compound & space group & system & functional & energy relative to the unstrained structure [meV per atom] & uniaxial stress (+ tensile, − compressive) [GPa] \\
\hline
MgS2Te2Zn3 & C2, #5 & -1.6% strain applied along the [100] axis & r2SCAN meta-GGA & 1.115 & -0.895 \\